DFT results

Compound & Theory & Remark & ΔE$_{r}$ (each adsorbed species calculated separately) [eV] \\
\hline
elementary step cyclo[C(CH$_{2}$CH$_{3}$)(SiCl$_{2}$)CHCHCHCH]* → cyclo[C(CH$_{2}$CH$_{3}$)(SiCl)CHCHCHCH]* + Cl* on the Co/Si-terminated CoSi$_{2}$(110) surface & r2SCAN+rVV10//rev-vdW-DF2 & not checked against measurements & 0.02 \\